Computed values

| Crystal | Space group | Theory | Cell volume per atom [Å³/atom] |
|---|---|---|---|
| intermetallic Zr₂TiFe₃ | R3̄m | PET-OMat-S (machine-learned potential) | 15.3 |
| TiAlMoNi | Cmm2 | r2SCAN | 14.0 |